Calculated properties

PBEsol predicts that the (111) surface of Cu2O in Pn-3m (4.9 Å film) has a surface energy of 0.9 J/m2.
PBE gives the (010) surface of ordered Cd0.6Zn0.4S in Cm (4.0 Å film) a surface energy of 0.3 J/m2.
PBE predicts that the (11-20) surface of TiMoN2 in P-6m2 (8.6 Å film) (remark: doubtful: it includes the strain energy of another functional's geometry) has a surface energy of 2.1 J/m2.
PBEsol gives the (11-20) surface of LiAlS2 in R3m (11.3 Å film) a surface energy of 0.4 J/m2.
SevenNet-0 (machine-learned potential) gives the (010) surface of In3PSb2 in Imm2 (13.4 Å film) a surface energy of 0.3 J/m2.
CHGNet 0.3.0 (machine-learned potential) gives the (11-20) surface of LuYO3 in P3m1 (3.6 Å film) a surface energy of 1.0 J/m2.
PBEsol predicts that the (100) surface of Li2AgF6 in P42/mnm (7.1 Å film) has a surface energy of 0.4 J/m2.
LDA gives the (11-20) surface of hexagonal nickel(II) sulfide (6.8 Å film) a surface energy of 0.7 J/m2.